{"formula": "bare α-Al2O3(0001)", "case": "surface Al atom (bonded to 5 O; 1.1 Å below the adsorbate-free surface's top heavy atom; one of 2 alike) beside reacted NF3 (split into NO (with O from the slab, with no bond to the surface) and 3 × F (on Al)), coverage 0.73 per nm²", "xc": "r²SCAN+rVV10", "remark": "other products may be lower", "Al-O bond length (min) [Å]": 1.76, "largest bond length d(Al–O) [Å]": 1.91}